Calculated properties

At the optB88-vdW//r2SCAN+rVV10 level, the reaction SiH3Cl → SiH3* + Cl* on a-HfO2 slab with 6.7 surface OH per nm² (slab cell with a surface area of 1.19 nm²) (remark: not checked against measurements; one patch of a glass that a learned potential made; other bonds change too) shows a reaction energy from the separated reactants to the adsorbed products of -1.38 eV.